Formula	Method	Remark	High-frequency dielectric constant	ε(0)
amorphous Ta2O5	r2SCAN+rVV10	a learned potential made the glass	4.37	23.5